Computed values

harmonic transition-state theory on optB88-vdW//rev-vdW-DF2 gives the reaction Rh(C2H4)2(acac)* → Rh(C2H4)2* + acac* on Rh(211) precovered with 7.9 O per nm² (1.78 nm² cell, acac: acetylacetonate) (remark: the same calculation in rev-vdW-DF2 missed its lab check on clean surfaces' barriers; the surface itself rearranges; the barrier may be too high, as the path starts above the reactants' lowest state; the saddle has no imaginary mode on a rigid slab; the layer rearranges into a higher form than its reference, and a lower one may exist; DFT didn't follow the whole path; may be too fast, as any rise to the separated fragments isn't counted) a log10 kf(200 °C) in s⁻¹ of -3.3, a log10 kf(300 °C) in s⁻¹ of -0.5 and a log10 kf(400 °C) in s⁻¹ of 1.5. harmonic transition-state theory on RPBE//rev-vdW-DF2 gives the reaction Al(N(CH3)2)(EtCp)* → Al(EtCp)* + N(CH3)2* on Al-terminated NiAl(100) (remark: an adsorbate's ring lies on the surface, and has nearly left its metal) a log10 kf(200 °C) in s⁻¹ of 2.7, a log10 kf(300 °C) in s⁻¹ of 4.6, a log10 kf(400 °C) in s⁻¹ of 5.9 and a log10 of the backward rate constant in site⁻¹ s⁻¹ at 300 °C and unit coverages of 4.4. harmonic transition-state theory on optB88-vdW//rev-vdW-DF2 gives the decomposition of surface-bound RuH(PF3)4 to surface-bound Ru(PF3)4 and hydrogen adatom on Ru(0001) (remark: the same calculation in rev-vdW-DF2 missed its lab check on barriers; a bond is so stretched that an adsorbate may be little more than its pieces) a log10 kf(200 °C) in s⁻¹ of 12.4, a log10 kf(300 °C) in s⁻¹ of 12.6 and a log10 kf(400 °C) in s⁻¹ of 12.7. harmonic transition-state theory on rev-vdW-DF2 predicts that the reaction MoF5* + Si* → MoF4* + SiF* on Si-terminated Mo3Si(110) precovered with 8.9 Si per nm² (1.35 nm² cell) (remark: this method missed its lab check on clean surfaces' barriers; only an estimate, as no saddle converged; may be too fast, as any rise to the separated fragments isn't counted) has a log₁₀(k1/s⁻¹), forward step, per site with θ = 1 for each adsorbed reactant, T = 200 °C of 9.8, a log₁₀(k1/s⁻¹), forward step, per site with θ = 1 for each adsorbed reactant, T = 300 °C of 10.5 and a log₁₀(k1/s⁻¹), forward step, per site with θ = 1 for each adsorbed reactant, T = 400 °C of 10.9. harmonic transition-state theory on rev-vdW-DF2 predicts that SiCl2OCH(CH3)2* dissociation to SiClOCH(CH3)2* and Cl* on C54-phase TiSi2(131) with mixed Si/Ti termination (indexed with a < b < c) (remark: this method missed its lab check on barriers) has a log10 kf(200 °C) in s⁻¹ of 12.5, a log10 kf(300 °C) in s⁻¹ of 12.6, a log10 kf(400 °C) in s⁻¹ of 12.6 and a log10 of the backward rate constant in site⁻¹ s⁻¹ at 300 °C and unit coverages of 4.6. harmonic transition-state theory on RPBE//rev-vdW-DF2 gives CHCCH(ads) → CHCC(ads) + H(ads) on RuAl(110) with mixed Al/Ru termination a log10 kf(200 °C) in s⁻¹ of 7.4, a log10 kf(300 °C) in s⁻¹ of 8.5, a log10 kf(400 °C) in s⁻¹ of 9.3 and a log10 of the backward rate constant in site⁻¹ s⁻¹ at 300 °C and unit coverages of 5.6. harmonic transition-state theory on RPBE//rev-vdW-DF2 predicts that H2* + Br* → HBr* + H* on an Si-terminated Mo5Si3(110) slab (remark: DFT didn't follow the whole path) has a log₁₀(k1/s⁻¹), forward step, per site with θ = 1 for each adsorbed reactant, T = 200 °C of -5.3, a log₁₀(k1/s⁻¹), forward step, per site with θ = 1 for each adsorbed reactant, T = 300 °C of -2.8, a log₁₀(k1/s⁻¹), forward step, per site with θ = 1 for each adsorbed reactant, T = 400 °C of -1.0 and a log10 of the backward rate constant in site⁻¹ s⁻¹ at 300 °C and unit coverages of 7.7. harmonic transition-state theory on optB88-vdW//rev-vdW-DF2 predicts that the Al(CH3)3* → Al(CH3)2* + CH3* step on Al-terminated Al3Ti(110) already holding 3.6 CH3CH(CH3)O* per nm² (A = 1.4 nm²) (remark: the same calculation in rev-vdW-DF2 missed its lab check on clean surfaces' barriers; an adsorbed state may be short-lived; the saddle has no imaginary mode on a rigid slab; the layer rearranges into a higher form than its reference, and a lower one may exist) has a log10 kf(200 °C) in s⁻¹ of 2.6, a log10 kf(300 °C) in s⁻¹ of 3.8 and a log10 kf(400 °C) in s⁻¹ of 4.6. harmonic transition-state theory on RPBE//rev-vdW-DF2 gives the reaction Co(CH3C(O)CC(CH3)O)(acac)2* → Co(acac)2* + CH3C(O)CC(CH3)O* on Co/Si-terminated CoSi2(110) (acac: acetylacetonate) (remark: the barrier may be too low, as DFT didn't follow the whole path; the saddle is mainly another motion than the bond's breaking) a log10 kf(200 °C) in s⁻¹ of 12.9, a log10 kf(300 °C) in s⁻¹ of 12.9 and a log10 kf(400 °C) in s⁻¹ of 12.9. harmonic transition-state theory on r²SCAN+rVV10//rev-vdW-DF2 predicts that the reaction SiH4* + F* → SiH3* + HF* on Ir(211) precovered with 12.8 F per nm² (1.09 nm² cell) (remark: the same calculation in rev-vdW-DF2 missed its lab check on clean surfaces' barriers; the layer rearranges into a higher form than its reference, and a lower one may exist; a pose with a barely broken bond is lower; an adsorbed state may be short-lived; it may split as it lands) has a log₁₀(k1/s⁻¹), forward step, per site with θ = 1 for each adsorbed reactant, T = 200 °C of 13.0, a log₁₀(k1/s⁻¹), forward step, per site with θ = 1 for each adsorbed reactant, T = 300 °C of 13.1 and a log₁₀(k1/s⁻¹), forward step, per site with θ = 1 for each adsorbed reactant, T = 400 °C of 13.1. harmonic transition-state theory on optB88-vdW//rev-vdW-DF2 predicts that the elementary step H2O* → OH* + H* on Cl-covered Mo(110) with 8.9 preadsorbed Cl atoms per nm² (A = 1.12 nm²) (remark: the same calculation in rev-vdW-DF2 missed its lab check on clean surfaces' barriers; the barrier may be too high, as the path starts above the reactants' lowest state; the layer rearranges into a higher form than its reference, and a lower one may exist) has a log10 kf(200 °C) in s⁻¹ of -0.3, a log10 kf(300 °C) in s⁻¹ of 1.4, a log10 kf(400 °C) in s⁻¹ of 2.7 and a base-10 logarithm of the reaction probability per incident gas molecule at 300 °C, if not blocked by the layer of -10.4. harmonic transition-state theory on r²SCAN+rVV10//rev-vdW-DF2 gives the reaction AlCpI2* → AlCpI* + I* on Al/Cu-terminated η2-CuAl(001) (axes b < c < a) (remark: the same calculation in rev-vdW-DF2 missed its lab check on barriers; an adsorbate's ring lies on the surface, and has nearly left its metal; the barrier may be too low, as DFT didn't follow the whole path) a log10 kf(200 °C) in s⁻¹ of 10.3, a log10 kf(300 °C) in s⁻¹ of 11.1 and a log10 kf(400 °C) in s⁻¹ of 11.6. harmonic transition-state theory on rev-vdW-DF2 predicts that the reaction CH3CHCHC(CH3)O* → CH3CCHC(CH3)O* + H* on Al/Cu-terminated θ-CuAl2(101) (remark: this method missed its lab check on barriers) has a log10 kf(200 °C) in s⁻¹ of 3.3, a log10 kf(300 °C) in s⁻¹ of 5.1, a log10 kf(400 °C) in s⁻¹ of 6.4 and a log10 of the reaction probability per gas-surface collision at 300 °C of 0.0. harmonic transition-state theory on rev-vdW-DF2 gives the Si2Cl6* → 2 SiCl3* reaction on the mixed nickel/silicon-terminated NiSi(111) carrying 6.9 CO nm⁻² (A = 1.16 nm²) (remark: this method missed its lab check on clean surfaces' barriers; the surface itself rearranges; only an estimate, as no saddle converged; may be too fast, as any rise to the separated fragments isn't counted) a log10 kf(200 °C) in s⁻¹ of -14.8, a log10 kf(300 °C) in s⁻¹ of -10.1, a log10 kf(400 °C) in s⁻¹ of -6.8 and a base-10 logarithm of the reaction probability per incident gas molecule at 300 °C, if not blocked by the layer of -22.5. harmonic transition-state theory on RPBE//rev-vdW-DF2 predicts that the dissociation of SiH3Cl* into SiH2Cl* and H* on the Si-terminated (112) surface of tetragonal WSi2 precovered with 14.5 Si/nm² (A = 1.24 nm²) (remark: the surface itself rearranges; the layer rearranges into a lower form than its reference; an adsorbed state may be short-lived; the search may have missed a lower arrangement of the layer) has a log10 kf(200 °C) in s⁻¹ of 7.6, a log10 kf(300 °C) in s⁻¹ of 8.2 and a log10 kf(400 °C) in s⁻¹ of 8.7. harmonic transition-state theory on rev-vdW-DF2 gives dissociation of adsorbed cyclo[CH2CH2CH2CHCH] into cyclo[CH2CH2CHCHCH]* and H* on Si/Ti-terminated Ti5Si3(0001) (remark: this method missed its lab check on barriers; the program warned about an electronic state) a log10 kf(200 °C) in s⁻¹ of 6.9, a log10 kf(300 °C) in s⁻¹ of 7.9, a log10 kf(400 °C) in s⁻¹ of 8.7, a log10 of the backward rate constant in site⁻¹ s⁻¹ at 300 °C and unit coverages of 0.2 and a log10 of the reaction probability per gas-surface collision at 300 °C of 0.0. harmonic transition-state theory on r²SCAN+rVV10//rev-vdW-DF2 gives the decomposition of SiHCl3* to SiHCl2* + Cl* over silicon-terminated TaSi2(10-12) with preadsorbed bromine (7.9 atoms/nm²) (A = 1.53 nm²) (remark: the same calculation in rev-vdW-DF2 missed its lab check on clean surfaces' barriers; the surface itself rearranges; the layer has a lower arrangement that the search missed; the layer rearranges into a higher form than its reference, and a lower one may exist; may include a further rebuilding of the surface; only an estimate, as no saddle converged) a log10 kf(200 °C) in s⁻¹ of -17.2, a log10 kf(300 °C) in s⁻¹ of -12.2 and a log10 kf(400 °C) in s⁻¹ of -8.7. harmonic transition-state theory on r²SCAN+rVV10//rev-vdW-DF2 predicts that the reaction CH2CHCHC* → CHCHCHC* + H* on Mo/Si-terminated tetragonal MoSi2(110) (remark: the same calculation in rev-vdW-DF2 missed its lab check on barriers) has a log10 kf(200 °C) in s⁻¹ of 6.8, a log10 kf(300 °C) in s⁻¹ of 7.9, a log10 kf(400 °C) in s⁻¹ of 8.7 and a log10 of the backward rate constant in site⁻¹ s⁻¹ at 300 °C and unit coverages of 7.8. harmonic transition-state theory on RPBE//rev-vdW-DF2 gives the surface reaction Co(CO)3(NO)_ads → Co(CO)2(NO)_ads + CO_ads over Co(0001) (remark: a ligand is bound by another atom than usual; the barrier may be far too high, as the top wasn't joined to the reactant; it probably has a faster way to split; no saddle, as the path falls straight to the products) a log10 kf(200 °C) in s⁻¹ of 7.1, a log10 kf(300 °C) in s⁻¹ of 8.1, a log10 kf(400 °C) in s⁻¹ of 8.7 and a log10 of the backward rate constant in site⁻¹ s⁻¹ at 300 °C and unit coverages of 5.8. harmonic transition-state theory on RPBE//rev-vdW-DF2 predicts that AlH(CH3)2* → AlH(CH3)* + CH3* on Cp-precovered (3.0 nm⁻²) Al/Sc-terminated Al3Sc(111) (A = 2.03 nm²) (remark: the surface itself rearranges; may include a further rebuilding of the surface) has a log10 kf(200 °C) in s⁻¹ of 1.6, a log10 kf(300 °C) in s⁻¹ of 3.4, a log10 kf(400 °C) in s⁻¹ of 4.7, a log10 of the backward rate constant in site⁻¹ s⁻¹ at 300 °C and unit coverages of 3.3 and a base-10 logarithm of the reaction probability per incident gas molecule at 300 °C, if not blocked by the layer of -12.8. harmonic transition-state theory on RPBE//rev-vdW-DF2 gives the reaction SiF3I* → SiF3* + I* on Si-terminated ZrSi2(021) (axes c < a < b) (remark: the saddle is mainly another motion than the bond's breaking; the reactant is unbound in this method, so this means little) a log10 kf(200 °C) in s⁻¹ of 9.5, a log10 kf(300 °C) in s⁻¹ of 10.0 and a log10 kf(400 °C) in s⁻¹ of 10.3. harmonic transition-state theory on r²SCAN+rVV10//rev-vdW-DF2 gives the reaction HfI4* + H* → HfI3* + HI* on the Hf/N-terminated HfN(100) surface (remark: the same calculation in rev-vdW-DF2 missed its lab check on barriers; freeing the products takes more than this barrier; a reactant or product has no intact minimum) a log₁₀(k1/s⁻¹), forward step, per site with θ = 1 for each adsorbed reactant, T = 200 °C of -17.6, a log₁₀(k1/s⁻¹), forward step, per site with θ = 1 for each adsorbed reactant, T = 300 °C of -12.1 and a log₁₀(k1/s⁻¹), forward step, per site with θ = 1 for each adsorbed reactant, T = 400 °C of -8.3. harmonic transition-state theory on r²SCAN+rVV10//rev-vdW-DF2 gives Ni(PF3)4* → Ni(PF3)3* + PF3* on Al-terminated Ni2Al3(10-11) (remark: the same calculation in rev-vdW-DF2 missed its lab check on barriers; only an estimate, as no saddle converged) a log10 kf(200 °C) in s⁻¹ of 3.2, a log10 kf(300 °C) in s⁻¹ of 4.9, a log10 kf(400 °C) in s⁻¹ of 6.1 and a log10 of the reaction probability per gas-surface collision at 300 °C of -7.4. harmonic transition-state theory on rev-vdW-DF2 predicts that the reaction CH3* → CH2* + H* on Si-terminated NiSi2(111) precovered with 5.2 CH3 per nm² (1.15 nm² cell) (remark: this method missed its lab check on clean surfaces' barriers) has a log10 kf(200 °C) in s⁻¹ of -3.4, a log10 kf(300 °C) in s⁻¹ of -0.6, a log10 kf(400 °C) in s⁻¹ of 1.3 and a log10 of the backward rate constant in site⁻¹ s⁻¹ at 300 °C and unit coverages of 6.3.